Computed values

## gas-phase reaction Ti(iBu)4 → Ti(iBu)3 + iBu
PBE0-D3(BJ) results
Ti-C bond distance to the departing ligand in the reactant complex: 2.075 angstrom
overall Wiberg-Mayer bond order between the leaving ligand and the rest of the complex: 0.86
inverse compliance constant of the breaking bond: 181 N/m
Bader charge of the leaving ligand in the reactant: -0.48 e
electronic dissociation energy to unrelaxed fragments: 300 kJ mol⁻¹

## gaseous WH2F2, name: difluorodihydridotungsten
ωB97M-V//ωB97X-D3(BJ) results
remark: not checked against measurements; a ground state's spin is unsure
vertical ionization energy: 8.85 eV
adiabatic ionization potential: 8.32 eV
E(neutral) − E(anion) with both at the neutral equilibrium geometry: 0.75 eV
adiabatic electron affinity: 0.92 eV
E(neutral) − E(anion) at the anion's equilibrium geometry: 1.95 eV

## beta-Si3N4 in P63/m, As on Si's site, charge -2, spin 1/2, about C1 symmetry, nucleus: Si with 4 N at 1.71 to 1.77 Å, 3.11 Å from the atom with the most spin
DD-PBE0 on HSE06 geometries results
remark: this charge is never the stable one; the isotropic part lacks core polarization
isotropic hyperfine interaction with the ²⁹Si nucleus: -16.2 MHz
axial component b of the ²⁹Si hyperfine tensor (A∥ = a + 2b): -1.04 MHz

## TaP in I41md, free-standing 0.5 nm thick (100) film, 3 atomic layers, 300 K, current along [010]
RPBE on rescaled r2SCAN geometries results
remark: not checked against measurements
ballistic conductance per unit width at E − EF = -0.2 eV: 3.06 G₀/nm
ballistic conductance per unit width at E − EF = -0.1 eV: 3.06 G₀/nm
ballistic conductance per unit width at E − EF = +0.1 eV: 2.92 G₀/nm
ballistic conductance per unit width at E − EF = +0.2 eV: 3.60 G₀/nm